Simulation summary

When Zr₃Ti₃Ge₂P (P6̄2m) is calculated with PBEsol+DMFT, the calculated E_gap is 0.00 eV.